DFT results

HSE06@PBE gives Al6SSe5 (#8) a calculated band gap of 1.9 eV.